Computed values

adsorbate-free Mo (110) facet, C atom (in C8H10O2Ru; bonded to 3 H and C; one of 2 alike) of the adsorbed product of the step Ru(dmbd)(CO)3 → Ru(dmbd)(CO)2* + CO* (dmbd = 2,3-dimethylbutadiene), 0.89 nm⁻² coverage by r2SCAN+rVV10 (remark: the product may have lower forms) → C–H bond length 1.09 Å, C-C bond distance 1.50 Å, height relative to the topmost heavy atom of the surface before adsorption 4.3 Å
bare m-ZrO$_{2}$($\bar{1}$11) surface, C atom (bonded to 3 H and C; one of 2 alike) of intact adsorbed acetylacetone (enol), 0.75 nm⁻² coverage by r2SCAN+rVV10 (remark: at best metastable, as a reacted form is lower) → C–H bond length 1.09 Å, C-C bond distance 1.50 Å, height relative to the topmost heavy atom of the surface before adsorption 2.4 Å
bare, unpassivated (110) RuAl, C atom (in C8H12Pt; bonded to H and 2 C, and to Ru of the surface; C-C 1.46 to 1.47 Å, C-surface Ru 2.33 Å) of reacted Pt(MeCp)Me3 (split into C8H12Pt (on Al and Ru), CH3 (on Al and Ru) and H (on Ru)), 1.00 nm⁻² coverage by r2SCAN+rVV10 (remark: other products may be lower) → C–H bond length 1.08 Å, height relative to the topmost heavy atom of the surface before adsorption 2.4 Å
gaseous butanol (BuOH), C atom (bonded to 2 H and 2 C; C-C 1.51 to 1.52 Å), in the isolated-molecule limit by r2SCAN+rVV10 → C–H bond length 1.10 Å
Si(100)-(2×1) with the dangling bond of every dimer atom saturated by one H, C atom (in C5H13AlO; bonded to H, O and 2 C) of reacted AlMe2(OiPr) (inserted into a surface Si-Si bond), 0.85 nm⁻² coverage by r2SCAN+rVV10 (remark: other products may be lower) → C–H bond length 1.09 Å, C–O bond length 1.50 Å, C-C bond distance 1.51 Å, height relative to the topmost heavy atom of the surface before adsorption 2.8 Å
Ru(0001), with a quarter layer of O in hcp hollows (2×2), C atom (bonded to H and 2 C, and to Ru of the surface; C-C 1.42 to 1.46 Å, C-surface Ru 2.36 Å) of intact adsorbed thiophene, coverage 0.99 per nm² by r2SCAN+rVV10 (remark: partly dissociated, with a bond stretched by over 18%; a bond of the surface opens) → C–H bond length 1.09 Å, height relative to the topmost heavy atom of the surface before adsorption 0.9 Å
adsorbate-free Cu (111) facet, C atom (in CH3O; bonded to 3 H and O) of reacted Ge(OMe)4 (split into C3H9GeO3 (on Cu) and CH3O (on Cu)), 1.14 nm⁻² coverage by r2SCAN+rVV10 (remark: other products may be lower) → C–H bond length 1.09 Å, C–O bond length 1.42 Å, height relative to the topmost heavy atom of the surface before adsorption 2.7 Å
α-cristobalite SiO$_{2}$(101) with 4.9 Q³ silanols/nm², C atom (in a molecule with no bond to the surface; bonded to H and 2 O) of intact adsorbed HCOOH, 0.61 nm⁻² coverage by r2SCAN+rVV10 → C–H bond length 1.10 Å, shortest C–O bond length 1.22 Å, max. C-O bond distance 1.30 Å, height relative to the topmost heavy atom of the surface before adsorption 1.7 Å
bare C54-phase TiSi$_{2}$(001), C atom (bonded to H, 2 C and Mg; one of 6 alike) of intact adsorbed MgCp2, 0.64 nm⁻² coverage by r2SCAN+rVV10 (remark: the thin slab distorts; the surface is metastable, as it has a lower form; partly dissociated, with a bond stretched by over 18%) → C–H bond length 1.08 Å, shortest C-C bond distance 1.40 Å, longest C–C bond length 1.43 Å, C–Mg bond length 2.47 Å, height relative to the topmost heavy atom of the surface before adsorption 4.4 Å
β-Si3N4 [P63/m], C on Si's site next to interstitial H, charge -3, C1 symmetry by RPBE at r2SCAN's lattice (remark: further local modes may be missing) → bond length r(C–H) in the defect centre 1.076 Å
clean CoSi$_{2}$(111) surface with Si–Co–Si trilayer termination, C atom (bonded to 2 H and O, and to Si of the surface) of intact adsorbed HCHO, 0.91 nm⁻² coverage by r2SCAN+rVV10 → C–H bond length 1.09 Å, C–O bond length 1.46 Å, C(adsorbate)-Si(surface) bond distance 1.99 Å, height relative to the topmost heavy atom of the surface before adsorption 1.6 Å
gaseous (diethylamino)silane (SiH3(NEt2)), C atom (bonded to 3 H and C; one of 2 alike), in the isolated-molecule limit by r2SCAN+rVV10 → C–H bond length 1.09 Å, C-C bond distance 1.53 Å
gaseous diethylzinc (ZnEt2), C atom (bonded to 2 H, C and Zn; one of 2 alike), in the isolated-molecule limit by r2SCAN+rVV10 → C–H bond length 1.10 Å, C-C bond distance 1.53 Å, C–Zn bond length 1.93 Å
bare α-Al2O3(0001), C atom (in CH3Al; bonded to 3 H and Al) of reacted AlMe3 (split into CH3Al (on O) and 2 × CH3 (on Al)), coverage 0.73 per nm² by r2SCAN+rVV10 (remark: other products may be lower) → C–H bond length 1.09 Å, C–Al bond length 1.92 Å, height relative to the topmost heavy atom of the surface before adsorption 2.8 Å
adsorbate-free In$_{2}$O$_{3}$(111) in the bixbyite structure, C atom (in C2H5S; bonded to 3 H and C) of reacted EtSH (split into C2H5S (on In) and H (on O)), 0.56 nm⁻² coverage by r2SCAN+rVV10 (remark: other products may be lower) → C–H bond length 1.09 Å, C-C bond distance 1.52 Å, height relative to the topmost heavy atom of the surface before adsorption 2.9 Å
bare a-InGaZnO$_{4}$, C atom (bonded to H and 2 C; one of 3 alike) of intact adsorbed pyridine, 0.86 nm⁻² coverage by r2SCAN+rVV10 (remark: one small patch, and a learned potential made the glass) → C–H bond length 1.08 Å, shortest C-C bond distance 1.38 Å, longest C–C bond length 1.39 Å, height relative to the topmost heavy atom of the surface before adsorption 2.4 Å
surface-hydroxylated m-HfO$_{2}$($\bar{1}$11) (2.3 OH_t and 2.3 OH_br per nm²), C atom (bonded to H and 2 N; C-N 1.33 to 1.34 Å) of intact adsorbed 1,2,4-triazole, 0.76 nm⁻² coverage by r2SCAN+rVV10 → C–H bond length 1.08 Å, height relative to the topmost heavy atom of the surface before adsorption 1.5 Å
(111) face of TiN with a full O adlayer, one-third H-capped, occupying the positions of the missing next N layer, C atom (in C4H8O; bonded to 3 H and C) of reacted butanal (turned into C4H9O2 (with OH from the slab, on Ti)), 1.08 nm⁻² coverage by r2SCAN+rVV10 (remark: an idealized termination; other products may be lower) → C–H bond length 1.09 Å, C-C bond distance 1.52 Å, height relative to the topmost heavy atom of the surface before adsorption 3.2 Å
gaseous tris(N,N'-diisopropylformamidinato)yttrium (Y(iPr-fmd)3), C atom (bonded to H, 2 N and Y; one of 3 alike), isolated molecule by r2SCAN+rVV10 → C–H bond length 1.11 Å, C–N bond length 1.32 Å, C–Y bond length 2.73 Å
gaseous imidazole, C atom (bonded to H and 2 N), in the isolated-molecule limit by r2SCAN+rVV10 → C–H bond length 1.08 Å, shortest C–N bond length 1.31 Å, max. C-N bond distance 1.36 Å
adsorbate-free W (110) facet, C atom (bonded to H, 2 C and Hf; one of 5 alike) of intact adsorbed HfCp(NMe2)3, 0.88 nm⁻² coverage by r2SCAN+rVV10 → C–H bond length 1.08 Å, shortest C-C bond distance 1.41 Å, longest C–C bond length 1.42 Å, C–Hf bond length 2.62 Å, height relative to the topmost heavy atom of the surface before adsorption 5.2 Å
gaseous butanethiol (BuSH), C atom (bonded to 2 H, C and S), in the isolated-molecule limit by r2SCAN+rVV10 → C–H bond length 1.09 Å, C-C bond distance 1.52 Å, C–S bond length 1.82 Å
gaseous tetraethoxotitanium (Ti(OEt)4), C atom (bonded to 2 H, O and C; one of 4 alike), in the isolated-molecule limit by r2SCAN+rVV10 → C–H bond length 1.10 Å, C–O bond length 1.40 Å, C-C bond distance 1.52 Å
bare Ge(100), with buckled dimers (p(2×2)), C atom (in C2H5; bonded to 2 H and C, and to Ge of the surface) of reacted ZnEt2 (split into C2H5Zn (on Ge) and C2H5 (on Ge)), coverage 0.78 per nm² by r2SCAN+rVV10 (remark: other products may be lower) → C–H bond length 1.09 Å, C-C bond distance 1.52 Å, C(adsorbate)-Ge(surface) bond distance 1.98 Å, height relative to the topmost heavy atom of the surface before adsorption 1.4 Å